CsMgPuSe₃ (space group Cmcm)
functional: r2SCAN+rVV10
magnitude of m_s(Pu) with SOC: 4.66 μB